Computed values

formula, space group, case, method, remark, formation energy E_f [eV]
monoclinic ordered Cd0.75Zn0.25S0.25Se0.75, Pm, "neutral Se vacancy (site 1 of 3), 32 atoms per supercell, pure elements as reference", r2SCAN+D3(BJ), -, 2.48
hexagonal intermetallic LaYIn6, P-6m2, "neutral antisite Y on the In sublattice (site 2 of 2), 24 atoms per supercell, pure elements as reference", OFR2, doubtful: it includes the strain energy of another functional's geometry, 0.04
rhombohedral ZrTaC2 (zirconium tantalum carbide), R-3m, "neutral C vacancy (next to 6 Ta), 32 atoms per supercell, pure elements as reference", r²SCAN, -, 0.93
hexagonal ordered Cs0.5Rb0.5YSe2, P-6m2, "neutral Se vacancy (site 2 of 2), 32 atoms per supercell, pure elements as reference", HSE, doubtful: it includes the strain energy of another functional's geometry, 4.91
Sc2HfInC, P4/mmm, "neutral Hf-on-In antisite, 30-atom cell, from the pure elements", r²SCAN, -, 3.15
tetragonal intermetallic CrGaAl2, I4/mmm, "neutral antisite Ga on the Cr sublattice, 32 atoms per supercell, pure elements as reference", GGA-PBEsol, -, 1.80
monoclinic ordered Mg0.2Cd0.2Zn0.6O, Cm, "neutral antisite Cd on the Zn sublattice (site 3 of 3), 30 atoms per supercell, pure elements as reference", HSE, doubtful: it includes the strain energy of another functional's geometry, 1.29
Pt7PdGe2Si6, Pm, "neutral Pt vacancy (site 3 of 7), 32-atom cell, from the pure elements", HSE, doubtful: it includes the strain energy of another functional's geometry, 1.76
pyrite-type CdSe2, Pa-3, "neutral Cd vacancy, 24-atom cell, Se-rich", PET-MAD-S 1.6 (machine-learned potential), -, 1.04
tetragonal YZrSb (yttrium zirconium antimonide), I4/mmm, "neutral Zr vacancy, 30 atoms per supercell, pure elements as reference", MACE-MPA-0 (machine-learned potential), -, 1.42
tetragonal ordered Sn0.1Ge0.3Si0.6, I-4m2, "neutral H in an interstitial position, 30 atoms per supercell, pure elements as reference", GGA-PBEsol, -, 1.34
MgY4Rh5, P4/mmm, "neutral Rh vacancy (site 1 of 3), 40-atom cell, from the pure elements", HSE, doubtful: it includes the strain energy of another functional's geometry, 2.22